Simulation summary

BiSbO2I2 (space group P4mm) by r²SCAN+rVV10 => density 7.18 g/cm³, energy above competing phases 51 meV/atom, cohesive energy 3.33 eV/atom
K2VO2N (space group Cmce) by r²SCAN+rVV10 => density 2.89 g/cm³, energy above competing phases -26 meV/atom, cohesive energy 4.84 eV/atom
TiSiAs (space group P4/nmm) by r2SCAN => density 5.32 g/cm³, energy above competing phases 50 meV/atom, cohesive energy 4.73 eV/atom, states at Fermi level 0.35 per eV per atom
Cs2LiInCl6 (cesium lithium indium chloride) (space group Fm-3m) by r²SCAN+rVV10 => density 3.72 g/cm³, energy above competing phases -17 meV/atom, cohesive energy 3.40 eV/atom
intermetallic LiZrRuSn (space group F-43m) by r2SCAN => density 7.84 g/cm³, energy above competing phases 70 meV/atom, cohesive energy 4.73 eV/atom, states at Fermi level 1.21 per eV per atom
rock-salt potassium bromide by r²SCAN+rVV10 => density 2.83 g/cm³, energy above competing phases -263 meV/atom, cohesive energy 3.18 eV/atom [experimental value: density = 2.75 g/cm³ (NaCl type, 293 K, X-ray), cohesive energy = 3.08 eV per atom (NaCl type)]
Zr10ReSb5 (zirconium rhenium antimonide) (space group I422) by r2SCAN => density 8.08 g/cm³, energy above competing phases 18 meV/atom, cohesive energy 5.53 eV/atom, states at Fermi level 0.65 per eV per atom
Li2MoF5 (lithium molybdenum fluoride) (space group C2/m) by r²SCAN+U => density 3.59 g/cm³, energy above competing phases 82 meV/atom
Hf2TiS6 (hafnium titanium sulfide) (space group P-31m) by r²SCAN+rVV10 => density 5.16 g/cm³, energy above competing phases 14 meV/atom, cohesive energy 5.78 eV/atom
KLi2Cu3N2 (space group C2) by r2SCAN => density 3.70 g/cm³, energy above competing phases 69 meV/atom, cohesive energy 3.31 eV/atom
intermetallic ZrMo (space group Pm-3m) by r2SCAN => density 8.38 g/cm³, cohesive energy 5.54 eV/atom, states at Fermi level 1.803 per eV per atom
Zn2TiO4 (space group Cc) by r2SCAN => density 5.34 g/cm³, cohesive energy 5.05 eV/atom [experimental value: Zn2TiO4 (spinel, Fd-3m): density = 5.295 g/cm³ (X-ray density)]
thorium monoselenide (space group P4/nmm) by r²SCAN+rVV10 => density 9.92 g/cm³, cohesive energy 6.28 eV/atom, states at Fermi level 0.625 per eV per atom [experimental value: ThSe (NaCl type, Fm-3m): density = 10.2 g/cm³ (X-ray density, X-ray diffraction)]
InMoO4 (indium molybdenum oxide) (space group C2/m) by r²SCAN+rVV10 => density 6.44 g/cm³, energy above competing phases 28 meV/atom, cohesive energy 5.35 eV/atom
K2SrCdSb2 (potassium strontium cadmium antimonide) (space group Pmc2_1) by r²SCAN+rVV10 => density 4.36 g/cm³, energy above competing phases -18 meV/atom, cohesive energy 2.57 eV/atom
KAcPo2 (space group I4_1/amd) by r²SCAN+rVV10 => density 6.75 g/cm³, energy above competing phases 38 meV/atom, cohesive energy 3.87 eV/atom
Zr8Ti2Sb7 (space group P312) by r2SCAN => density 7.55 g/cm³, energy above competing phases 17 meV/atom, cohesive energy 5.05 eV/atom, states at Fermi level 0.63 per eV per atom
intermetallic Cs2Pb3 (space group R-3) by r²SCAN+rVV10 => density 6.08 g/cm³, cohesive energy 2.45 eV/atom, states at Fermi level 0.433 per eV per atom
Si7PH7 (space group Pm) by r²SCAN+rVV10 => density 1.58 g/cm³, energy above competing phases 55 meV/atom, cohesive energy 3.55 eV/atom
Pr2SiO4(CN2) (space group P-1) by r²SCAN+rVV10 => density 5.13 g/cm³, energy above competing phases -31 meV/atom
Zn2NI (space group Pnma) by r2SCAN => density 5.69 g/cm³, energy above competing phases -57 meV/atom, cohesive energy 2.59 eV/atom
SmHfN2Cl (space group P3m1) by r2SCAN => density 7.25 g/cm³
ThFeSi (thorium iron silicide) (space group P4/nmm) by r2SCAN => density 9.12 g/cm³, energy above competing phases 3 meV/atom, cohesive energy 5.60 eV/atom, states at Fermi level 0.58 per eV per atom
Ag3I2Cl (space group R3m) by r²SCAN+D4 => density 6.01 g/cm³, energy above competing phases 35 meV/atom